DFT results

Crystal  Symmetry  System  Theory  Volume per atom [A^3/atom]
RhMnSi  Pnma  -  MACE-MPA-0 (machine-learned potential)  13.8
MgCdZn4O6  P3m1  +0.5% uniaxial strain along [1-100]  MACE-MPA-0 (machine-learned potential)  13.1